Sr2CaPd3Sb4 in P-4m2, #115, neutral Pd_Sb (site 2 of 3), 30-atom host supercell / r2SCAN / mean outward shift of the defect site's first shell of neighbours 0.089 Å / largest shift of a host atom 0.212 Å
NbV2W3Mo6 (010) surface in Cmmm, #65, 9.4 Å thin film / r2SCAN+SOC (remark: doubtful: it includes the strain energy of another functional's geometry) / surface energy 3.72 J/m2
BaGa3Al4 in P4/mmm, Ca substituting for Ba, 1 in 4 / PBEsol / substitution energy 0.60 eV
HfVAu4 in P4/mmm, (101) surface, 12.8 Å film / r2SCAN / magnetic moment 0.41 μB/atom
CdBiS2Cl in C2/m, #12 / LDA (remark: doubtful: it includes the strain energy of another functional's geometry) / formation energy -0.72 eV/atom
Ni2GaS3 in Cc, #9 / r2SCAN / density of states within about 0.4 eV of the Fermi level 0.775 states/eV per atom
CsInBr3 in R-3, neutral In interstitial, 30-atom cell, from the pure elements / MACE-MPA-0 (machine-learned potential) / formation energy 0.46 eV
Sc6Se5 (010) surface in C2/m, #12, 11.3 Å thin film / r2SCAN / mean distance to the nearest neighbour 2.678 Å / distance between the film's outermost nuclei 9.724 Å / shortest distance between two atoms 2.637 Å
VPdNi6 in P4/mmm, #123, neutral Ni_Pd, 32-atom host supercell / optPBE-vdW / density of states within about 0.4 eV of the Fermi level 1.425 states/eV per atom / spin polarisation near the Fermi level -4.82 % / net spin moment of the cell 1.076 μB / largest spin moment on one atom 0.133 μB
ScAgZnAl (110) surface in F-43m, #216, 4.5 Å thin film / r2SCAN+SOC / density of states within about 0.2 eV of the Fermi level 0.905 states/eV per atom
Hg5ZnS6 in P3m1, #156, neutral V_S (site 2 of 6), 36-atom host supercell, chemical potentials taken from the elemental phases / PET-OMat-S (machine-learned potential) / formation energy 1.08 eV
Ca2YAu3 (010) surface in Cmmm, #65, 22.8 Å thin film / PBEsol / surface energy 0.73 J/m2